## AuPdSe$_4$ [P2/m], 197Au Mössbauer parameters
DFT-r2SCAN results
electric quadrupole splitting at the gold nucleus: 2.91 mm/s
electric field gradient V$_{zz}$ at Au: 26.9 ×10²¹ V/m²
η of the EFG at Au: 0.35

## ZnCa$_2$Sr$_5$ [Pbam]
DFT-r2SCAN results
absolute value of eQV_zz/h at the zinc nucleus: 1.64 MHz
highest ν$_{NQR}$(Zn): 0.448 MHz

## calcite-type InBO$_3$, boron self-interstitial
DFT-HSE06 results
remark: further charges may be stable
(1+/3+) level relative to the valence band maximum: 2.58 eV
(1+/3+) level's depth below the conduction band minimum: 2.12 eV

## AuAgRhY [Pmmm]
DFT-r2SCAN results
electric field gradient V$_{zz}$ at Au: 15.5 ×10²¹ V/m²
η of the EFG at Au: 0.75
absolute value of eQV_zz/h at the gold nucleus: 205 MHz
highest ν$_{NQR}$(Au): 112 MHz

## Mo$_2$TiSe$_4$S$_2$ [P3m1], hole-type charge carriers
HSE06 + SOC results
largest ratio of power factor to scattering time at 300 K: 3.8 ×10¹⁰ W/(m K² s)
largest ratio of power factor to scattering time at 600 K: 13 ×10¹⁰ W/(m K² s)
largest ratio of power factor to scattering time at 900 K: 26 ×10¹⁰ W/(m K² s)

## Zr3NiPtAuZn3 [P-6]
DFT-r2SCAN results
electric field gradient V$_{zz}$ at Pt: 39.7 ×10²¹ V/m²
η of the EFG at Pt: 0.00
electric field gradient V$_{zz}$ at Au: 17.6 ×10²¹ V/m²
η of the EFG at Au: 0.00

## O3-RhNaO$_2$ [R$\bar{3}$m], holmium on the sodium site, in the growth that favours it most
r²SCAN with HSE06 band edges results
remark: further charges may be stable
formation energy E$_f$ of the defect with charge +2 for a Fermi level at the top of the valence band: -0.46 eV

## Aurivillius-phase W$_2$Bi$_2$O$_9$ [Pbcn], tungsten antisite on the bismuth site
r²SCAN with HSE06 band edges results
remark: further charges may be stable
E$_{ZPL}$ (hole capture, initial charge +2): 2.72 eV
classical hole capture barrier (q = +2): 1.34 eV
PL band maximum ħω_max for radiative capture of a VBM hole in charge state +2: 1.99 eV

## CaIrIn4 [Pmma]
HSE06 + SOC results
intrinsic S at T = 300 K (DOS scattering model): -8 μV K⁻¹

## Ta3V8Pt [R3m]
DFT-r2SCAN results
electric field gradient V$_{zz}$ at Pt: 3.02 ×10²¹ V/m²
η of the EFG at Pt: 0.00

## Ag$_2$Pt$_3$Pd [P$\bar{3}$m1]
r²SCAN + SOC results
m$_{orb}$(Pd) for M ∥ c: 0.039 Bohr magnetons
orbital magnetic moment of palladium with spins along the a axis: 0.013 Bohr magnetons

## BiBa$_3$N [P6$_3$/mmc], mobile electrons
HSE06 + SOC results
S at carrier concentration 1e+18 cm⁻³ and T = 300 K: -418 μV K⁻¹
S at carrier concentration 1e+19 cm⁻³ and T = 300 K: -240 μV K⁻¹
S at carrier concentration 1e+20 cm⁻³ and T = 300 K: -111 μV K⁻¹
S at carrier concentration 1e+21 cm⁻³ and T = 300 K: -52 μV K⁻¹

## Pd$_4$Ni$_3$Cr [C2/m]
DFT-r2SCAN results
density of states at the Fermi energy: 1.03 per eV per atom

## Rh$_2$CrV [P4/mmm]
r²SCAN + SOC results
magnetocrystalline anisotropy energy per unit volume: 0.0019 MJ/m³
magnetic anisotropy ΔE: 0.0006 meV per magnetic atom
spin-only magnetisation: 0.12 T

## interface between ErSb and AlGaN$_2$(0001)
DFT-r2SCAN results
interface energy: 0.78 J/m^2

## La2CoIr4P3 [P-4m2]
DFT-r2SCAN results
η of the EFG at La: 0.05